DFT results

Q: What does PBEsol give for RuPdAl2 [No. 123] (remark: doubtful: the cell and its end members may not have kept one structure)?
A: The ΔH_mix relative to PdAl (Pm-3m) and RuAl (Pm-3m) is -86.67 meV per atom.

Q: What does LAK give for RuPd3Al4 [No. 229] (remark: doubtful: it includes the strain energy of another functional's geometry)?
A: The ΔH_mix relative to PdAl (Pm-3m) and RuAl (Pm-3m) is -27.94 meV per atom.